Calculated properties

1. adsorbate-free Mo(110) paired with beta-Si3N4(0001) having 6.0 OH and 6.0 NH per square nanometre, initial uptake of tetrakis(dimethylamido)molybdenum with no inhibitor, at 10 Pa precursor: transition-state theory on r2SCAN+rVV10 (no better than guessing on published processes) (remark: this method missed its lab check on sticking probabilities; first steps on ideal surfaces, not a film's selectivity; the slab has a lower form; this approach missed its lab check on selectivity; uptake on Mo(110) may be too high; uptake on hydroxylated Si3N4 is rough) log10 of the uptake rate on Mo(110) over that on hydroxylated Si3N4 at 150 °C 4.1, log10 of the uptake rate on Mo(110) over that on hydroxylated Si3N4 at 250 °C 4.8, log10 of the uptake rate on Mo(110) over that on hydroxylated Si3N4 at 350 °C 5.3